Simulation summary

[PBEsol] LuBr2I (space group #63): static εr = 10.3
[LDA] W2Al (space group #139): min. optical phonon freq. at Γ (imag. as negative) = 148.7 cm-1
[vdW-DF3-opt1] Al3N2P (space group #157): CBM effective mass = 0.25 m₀
[rVV10] W3TaSe4Te4 (space group Pmm2): volume = 24.5 Å³ per atom
[r²SCAN+SOC] Ag2AlSn (space group #123): volume = 19.0 Å³ per atom
[PBEsol] B2NSb (space group #160): min. optical phonon freq. at Γ (imag. as negative) = -192.1 cm-1
[LDA] Be4IrAl (space group #216): CBM effective mass = 0.20 m₀
[revPBE0+SOC] Cs2HfF6 (space group #164): theoretical minimum direct band gap = 10.02 eV
[r2SCAN] Hf3Sn (space group #221): Fermi velocity averaged over the Fermi surface = 3.310 10⁵ m/s
[SG4] BaMg5P4 (space group #164): min. optical phonon freq. at Γ (imag. as negative) = 75.88 cm-1, direction-averaged optical dielectric constant = 9.361, long-wavelength index of refraction (isotropic average) = 3.060
[PBEsol] K3SbS2Se2 (space group #42) (remark: doubtful): CBM effective mass = 0.80 m₀
[PBEsol] Cu6GaGe (space group #187), on the lattice of Cu6SnGe: ρab (phonon-limited, 300 K) = 10.05 μΩ-cm, phonon-limited resistivity along the c axis at 300 K = 8.104 μΩ-cm, total EPC strength λ = 0.392, electronic mean free path ℓ at 300 K = 9.948 nm
[PBEsol+DMFT] NiHfN2 (space group #141) (remark: not the ground state): largest long-lived d-shell local moment in the paramagnetic state = 1.735 μB, maximum short-time (τ = 0) d-shell moment = 1.833 μB
[PBEsol] Be2CdZn2Te5 (space group #160): orientationally averaged effective hole mass (harmonic average) = 0.323 m₀
[PET-OMAD-S+D3(BJ) (machine-learned potential)] Sc3In3HfSe8 (space group #166): stiffness matrix element C44 = 32.36 GPa, Hill-averaged Poisson ratio = 0.209, longitudinal wave velocity of the polycrystalline aggregate = 3.680 km s⁻¹, polycrystalline transverse sound velocity = 2.232 km s⁻¹, Debye temperature derived from elastic moduli = 255.0 K
[PBEsol] CoPS (space group #31), -1% uniaxial strain along [100]: volume = 13.0 Å³ per atom
[MS1] Na3Ag3As2 (space group R-3m): volume = 23.2 Å³ per atom
[r2SCAN] KSnAs (space group #156): theoretical minimum direct band gap = 0.721 eV
[r2SCAN] Co2FeAl (space group Fm-3m), +1.5% uniaxial strain along [111], other dimensions held: min. optical phonon freq. at Γ (imag. as negative) = 239.5 cm-1
[PBEsol] Pb3SrTa2O9 (space group #176): stiffness matrix element C33 = 104.0 GPa, stiffness matrix element C44 = 13.45 GPa, Γ-point frequency of the computational cell's topmost phonon branch = 791.5 cm-1, Hill-averaged Poisson ratio = 0.394, longitudinal wave velocity of the polycrystalline aggregate = 3.724 km s⁻¹, polycrystalline transverse sound velocity = 1.556 km s⁻¹
[LDA] ordered CuIn0.5Al0.5SeS (space group #1): volume = 20.5 Å³ per atom
[PET-OMAD-S (machine-learned potential)] NaGeP (space group #186): formation energy from the elements = -0.30 eV per atom
[r2SCAN] Sr2Au3Sn (space group #166): volumetric mass density = 10.14 g/cm³, average nearest-neighbor distance = 3.045 angstrom, lattice parameter a = 6.019 angstrom, c-axis lattice parameter = 13.85 angstrom, average distance from the Au site to its 12 nearest neighbors = 3.204 angstrom
[HSE12s] FeRhCoSi (space group #216), -2% uniaxial strain along [001]: net magnetic moment μ = 1.50 μB per atom